Simulation summary

- NpUBa₂S₆ (P2₁/c, No. 14): r2SCAN+rVV10 electrons per atom (filled shells, Np 5f) 4.2, band centre from the valence band top (filled shells, Np 5f) -0.53 eV, electrons per atom (filled shells, S 3p) 4.7, band centre from the valence band top (filled shells, S 3p) -2.83 eV
- GaZn₄Mg (F4̄3m, No. 216): r²SCAN electrons per atom (filled shells, Zn 3d) 10, band centre from the Fermi level (filled shells, Zn 3d) -8.09 eV, electrons per atom (filled shells, Ga 4s) 1.8, band centre from the Fermi level (filled shells, Ga 4s) -6.01 eV, electrons per atom (filled shells, Ga 4p) 3.2, band centre from the Fermi level (filled shells, Ga 4p) -3.75 eV
- Ta₃PaO₁₀ (Fddd, No. 70): r²SCAN electrons per atom (filled shells, O 2p) 4.8, band centre from the valence band top (filled shells, O 2p) -2.42 eV
- NbSeF₉ (R3, No. 146): r2SCAN+rVV10 electrons per atom (filled shells, Nb 4d) 2.2, band centre from the valence band top (filled shells, Nb 4d) -3.01 eV, electrons per atom (filled shells, Se 4p) 1.7, band centre from the valence band top (filled shells, Se 4p) -5.07 eV, electrons per atom (filled shells, F 2p) 5.5, band centre from the valence band top (filled shells, F 2p) -1.93 eV
- Li₆Mn₅FeB₆O₁₈ (Pm, No. 6): r2SCAN+U electrons per atom (filled shells, O 2p) 5.1, band centre from the valence band top (filled shells, O 2p) -4.39 eV
- Zn₂Ca₃Sb₄ (C2/m, No. 12): r2SCAN+rVV10 electrons per atom (filled shells, Zn 3d) 10, band centre from the Fermi level (filled shells, Zn 3d) -7.49 eV, electrons per atom (filled shells, Sb 5s) 1.8, band centre from the Fermi level (filled shells, Sb 5s) -9.33 eV, electrons per atom (filled shells, Sb 5p) 4.5, band centre from the Fermi level (filled shells, Sb 5p) -2.44 eV
- Rh₂Y₂La (Cmcm, No. 63): r²SCAN electrons per atom (filled shells, La 5d) 2.2, band centre from the Fermi level (filled shells, La 5d) -2.28 eV, electrons per atom (filled shells, La 4f) 0.2, band centre from the Fermi level (filled shells, La 4f) -2.21 eV, electrons per atom (filled shells, Y 4d) 1.8, band centre from the Fermi level (filled shells, Y 4d) -2.09 eV
- Mo₃Zn₂Ag₂O₁₂ (P1, No. 1): r²SCAN electrons per atom (filled shells, Ag 4d) 9.8, band centre from the valence band top (filled shells, Ag 4d) -1.81 eV, electrons per atom (filled shells, Zn 3d) 9.9, band centre from the valence band top (filled shells, Zn 3d) -5.01 eV, electrons per atom (filled shells, Mo 4d) 3.4, band centre from the valence band top (filled shells, Mo 4d) -5.04 eV
- Fe₄PrB₄ (P4₂/n, No. 86): r²SCAN electrons per atom (filled shells, Pr 5d) 2.2, band centre from the Fermi level (filled shells, Pr 5d) -3.53 eV, electrons per atom (filled shells, Fe 3d) 6.7, band centre from the Fermi level (filled shells, Fe 3d) -2.78 eV, electrons per atom (filled shells, B 2p) 2.6, band centre from the Fermi level (filled shells, B 2p) -4.09 eV
- K2CuP2O7 (Pnma): r2SCAN+U electrons per atom (filled shells, O 2p) 5.1, band centre from the valence band top (filled shells, O 2p) -2.75 eV
- RuY₅ (C2/m, No. 12): r²SCAN electrons per atom (filled shells, Y 4d) 2.0, band centre from the Fermi level (filled shells, Y 4d) -1.25 eV, electrons per atom (filled shells, Ru 4d) 7.5, band centre from the Fermi level (filled shells, Ru 4d) -1.93 eV
- CrMgP₂O₇ (P1̄, No. 2): r2SCAN+U electrons per atom (filled shells, Cr 3d) 4.4, band centre from the valence band top (filled shells, Cr 3d) -1.29 eV, electrons per atom (filled shells, P 3p) 1.0, band centre from the valence band top (filled shells, P 3p) -7.31 eV, electrons per atom (filled shells, O 2p) 4.9, band centre from the valence band top (filled shells, O 2p) -5.13 eV